GeS4Se4Sn3 (P1, No. 1) was studied in LDA (remark: doubtful: it includes the strain energy of another functional's geometry), where its mixing enthalpy with respect to Pc GeSeS and Pc SnSeS equals -0.134 meV atom⁻¹. SnGeSe2S2 (P1) was studied in LDA (remark: doubtful: it includes the strain energy of another functional's geometry), where its mixing enthalpy with respect to Pc GeSeS and Pc SnSeS equals 0.174 meV atom⁻¹.